| Crystal | Space group | Functional | Volume [Å³ per atom] |
|---|---|---|---|
| Sc2S3 | No. 70 | r2SCAN | 21 |